When the (001) surface of TaNiB (space group Cmcm) (7.6 Å film) is calculated with SG4, the surface energy is 3.55 J/m².

We ran DFT (PBEsol) on Cu3Au-type MnPt<sub>3</sub>(311) surface (t<sub>film</sub> = 4.7 Å) and found that its surface energy is 2.35 J/m².

When Ba<sub>2</sub>SrS<sub>3</sub>(001) surface (space group Immm, no. 71) (t<sub>film</sub> = 13.2 Å) is calculated with DFT (PBEsol), the surface energy is 0.69 J/m².

When CuZn<sub>2</sub>Al(100) surface (space group Pmmn, no. 59) (t<sub>film</sub> = 6.4 Å) is calculated with MACE-MPA-0 (machine-learned potential), the surface energy is 0.63 J/m².

We ran DFT (r2SCAN) on BaLaNiRuO<sub>6</sub>(100) surface (space group I-4, no. 82) (t<sub>film</sub> = 11.1 Å) and found that its surface energy is 1.19 J/m².

When Ti<sub>2</sub>V<sub>2</sub>Ir(101) surface (space group I4/mmm, no. 139) (t<sub>film</sub> = 11.9 Å) is calculated with DFT (r2SCAN), the surface energy is 2.63 J/m².

We ran DFT (r2SCAN) on SrZnIn<sub>2</sub>Sn(100) surface (space group I4mm, no. 107) (t<sub>film</sub> = 9.5 Å) and found that its surface energy is 0.57 J/m².

We ran rMS-RPBEl on ZrAuAl<sub>2</sub>(001) surface (space group Cmcm, no. 63) (t<sub>film</sub> = 13.4 Å) (remark: doubtful: it includes the strain energy of another functional's geometry) and found that its surface energy is 1.66 J/m².

When the (11-20) surface of Y3ScC2Se2 (space group P3m1) (9.1 Å film) is calculated with r2SCAN+D3(BJ)-ATM (remark: doubtful: it includes the strain energy of another functional's geometry), the surface energy is 1.57 J/m².

When In<sub>4</sub>GaAs<sub>4</sub>Sb(100) surface (space group Imm2, no. 44) (t<sub>film</sub> = 8.6 Å) is calculated with DFT (PBEsol), the surface energy is 0.50 J/m².

We ran hybrid DFT (HSE06) on the (110) surface of TiAgAl2 (space group P4mm) (6.3 Å film) (remark: doubtful: it includes the strain energy of another functional's geometry) and found that its surface energy is 1.31 J/m².

We ran DFT (r2SCAN) on Mg<sub>2</sub>Cd<sub>3</sub>Se<sub>2</sub>Te<sub>3</sub>(010) surface (space group Imm2, no. 44) (t<sub>film</sub> = 4.5 Å) and found that its surface energy is 0.30 J/m².

We ran DFT (r2SCAN) on Al<sub>2</sub>GaPAs<sub>2</sub>(010) surface (space group Imm2, no. 44) (t<sub>film</sub> = 11.9 Å) and found that its surface energy is 0.89 J/m².

We ran hybrid DFT (HSE06) on the (010) surface of Mg6InGa5 (space group C2/m) (19.3 Å film) (remark: doubtful: it includes the strain energy of another functional's geometry) and found that its surface energy is 0.73 J/m².

We ran DFT (r2SCAN) on RuO<sub>2</sub>(001) surface (space group C2/m, no. 12) (t<sub>film</sub> = 10.8 Å) and found that its surface energy is 1.11 J/m².

When Al<sub>2</sub>BAs<sub>3</sub>(010) surface (space group Imm2, no. 44) (t<sub>film</sub> = 22.8 Å) is calculated with DFT (LDA) (remark: doubtful: it includes the strain energy of another functional's geometry), the surface energy is 1.17 J/m².

We ran TM on SrCaPtAl(11-20) surface (space group R3m, no. 160) (t<sub>film</sub> = 8.6 Å) (remark: doubtful: it includes the strain energy of another functional's geometry) and found that its surface energy is 0.85 J/m².

When the (100) surface of MgLaRhGe2 (space group I-4m2) (8.3 Å film) is calculated with hybrid DFT (HSE06) (remark: doubtful: it includes the strain energy of another functional's geometry), the surface energy is 1.31 J/m².

We ran HISS on La<sub>5</sub>In<sub>3</sub>(101) surface (space group I4/mcm, no. 140) (t<sub>film</sub> = 13.8 Å) (remark: doubtful: it includes the strain energy of another functional's geometry) and found that its surface energy is 0.86 J/m².

We ran DFT (LDA) on Ru<sub>5</sub>Ir<sub>4</sub>(100) surface (space group I4/mmm, no. 139) (t<sub>film</sub> = 8.0 Å) (remark: doubtful: it includes the strain energy of another functional's geometry) and found that its surface energy is 3.90 J/m².

When Mg<sub>3</sub>Sc<sub>4</sub>Rh(110) surface (space group P4/mmm, no. 123) (t<sub>film</sub> = 6.9 Å) is calculated with DFT (r2SCAN), the surface energy is 1.18 J/m².

When Co<sub>2</sub>PdNi(11-20) surface (space group P-6m2, no. 187) (t<sub>film</sub> = 5.1 Å) is calculated with HISS (remark: doubtful: it includes the strain energy of another functional's geometry), the surface energy is 1.18 J/m².

We ran AM05 on ScSeS(100) surface (space group P-1, no. 2) (t<sub>film</sub> = 14.9 Å) (remark: doubtful: it includes the strain energy of another functional's geometry) and found that its surface energy is 0.68 J/m².

When Y<sub>5</sub>SnSe<sub>4</sub>(100) surface (space group I4/m, no. 87) (t<sub>film</sub> = 18.3 Å) is calculated with DFT (r2SCAN), the surface energy is 0.78 J/m².

When MnAgAl<sub>2</sub>(110) surface (space group P4/mmm, no. 123) (t<sub>film</sub> = 7.9 Å) is calculated with PET-OMat-S (machine-learned potential), the surface energy is 1.36 J/m².

When W<sub>3</sub>Mo<sub>2</sub>Ge<sub>2</sub>Si<sub>8</sub>(001) surface (space group C2/m, no. 12) (t<sub>film</sub> = 11.4 Å) is calculated with DFT (PBEsol), the surface energy is 2.47 J/m².

We ran DFT (r2SCAN) on RhPd<sub>3</sub>(100) surface (space group I4/mmm, no. 139) (t<sub>film</sub> = 5.8 Å) (remark: doubtful: it includes the strain energy of another functional's geometry) and found that its surface energy is 1.90 J/m².

When CaScHf<sub>2</sub>N<sub>4</sub>(110) surface (space group Imma, no. 74) (t<sub>film</sub> = 6.9 Å) is calculated with DFT (r2SCAN), the surface energy is 1.37 J/m².

We ran DFT (LDA) on the (010) surface of MoBiO4 (space group Pnc2) (5.4 Å film) (remark: doubtful: it includes the strain energy of another functional's geometry) and found that its surface energy is 0.64 J/m².

When Ag<sub>8</sub>Sn(001) surface (space group I4/mmm, no. 139) (t<sub>film</sub> = 6.1 Å) is calculated with PET-OMat-S (machine-learned potential), the surface energy is 0.76 J/m².

We ran PBEsol+D3(BJ) on the (110) surface of Ba2ZnIn (space group Fm-3m) (14.5 Å film) (remark: doubtful: it includes the strain energy of another functional's geometry) and found that its surface energy is 0.69 J/m².

We ran hybrid DFT (HSE06) on the (11-20) surface of IrPtTe6 (space group R-3) (13.1 Å film) (remark: doubtful: it includes the strain energy of another functional's geometry) and found that its surface energy is 0.48 J/m².